Calculated properties

TiNb5CoNi5 (space group Imm2)
functional: PBEsol
remark: doubtful: the cell and its end members may not have kept one structure
energy of mixing ΔE_mix (reference states: TiNb5Co6 and TiNb5Ni6, both in space group Immm): 4.605 meV/atom